According to scalar-relativistic PBE0, a free pair of neutral rubidium and lead atoms (lowest-energy state found, zero impact parameter, as a function of c.m. collision energy) (remark: not checked against measurements) has a minimum approach distance at an energy of 300 eV of 0.983 Å, a minimum approach distance at an energy of 1000 eV of 0.729 Å and a minimum approach distance at an energy of 3000 eV of 0.528 Å.